DFT results

lone Co adatom on the Sb-alloyed Cu(100) surface, with Sb in 25% of top-layer sites by r2SCAN+rVV10 (remark: this method missed its lab check on metal adatoms; the added element's arrangement is assumed; one such structure, met by chance) → adsorption energy referenced to the free atom, for the incorporated or reconstructed state -4.139 eV
isolated Hf adatom on Al(111) at an A step (square microfacet) by r2SCAN+rVV10 (remark: this method missed its lab check on metal adatoms; one such structure, met by chance) → adsorption energy referenced to the free atom, for the incorporated or reconstructed state -6.716 eV